First-principles data

MgZnGe2O6 (space group R3, no. 146) by SevenNet-l3i5 (machine-learned potential) => bulk modulus K 161 GPa
PtNi6 (space group C2/m, no. 12), (100) facet, 14.9 Å film by DFT (LDA) => surface formation energy 2.98 J/m^2